Computed values

gas-phase dissociative ionization e⁻ + PtCp2 → PtCp + Cp⁺ + 2 e⁻
functional: PBE0-D3(BJ)//ωB97X-D3(BJ)
remark: not checked against measurements
thermochemical threshold at 0 K: 11.62 eV

gas-phase dissociative ionization e⁻ + NiCp(OH) → NiCp + OH⁺ + 2 e⁻
functional: CCSD(T)//ωB97X-D3(BJ)
remark: not checked against measurements
thermochemical threshold at 0 K: 17.03 eV

gas-phase dissociative electron attachment e⁻ + Hf(OMe)3(OSiMe3) → Hf(OMe)3 + OSiMe3⁻
functional: B2GP-PLYP-D3(BJ)//ωB97X-D3(BJ)
remark: not checked against measurements
thermochemical threshold at 0 K: 3.15 eV

gas-phase dissociative ionization e⁻ + GaH(NMe2)2 → Ga(NMe2)2 + H⁺ + 2 e⁻
functional: CCSD(T)//ωB97X-D3(BJ)
remark: not checked against measurements
thermochemical threshold at 0 K: 17.13 eV

the gas-phase ion-pair formation e⁻ + TeMe(NEt2) → Te(NEt2)⁺ + CH3⁻ + e⁻
functional: ωB97M-V//ωB97X-D3(BJ)
remark: not checked against measurements; a ground state's spin is unsure; spin-contaminated
thermochemical threshold at 0 K: 9.34 eV

gas-phase ion-pair formation e⁻ + Mg(tBu)2 → Mg(tBu)⁻ + tBu⁺ + e⁻
functional: PBE0-D3(BJ)//ωB97X-D3(BJ)
remark: not checked against measurements
thermochemical threshold at 0 K: 7.52 eV

gas-phase dissociative ionization e⁻ + ScH(tBu)2 → Sc(tBu)2 + H⁺ + 2 e⁻
functional: PBE0-D3(BJ)//ωB97X-D3(BJ)
remark: not checked against measurements
thermochemical threshold at 0 K: 16.73 eV

the gas-phase dissociative ionization e⁻ + Mg(EtCp)(NH2) → Mg(EtCp)⁺ + NH2 + 2 e⁻
functional: B2GP-PLYP-D3(BJ)//ωB97X-D3(BJ)
remark: not checked against measurements
thermochemical threshold at 0 K: 9.98 eV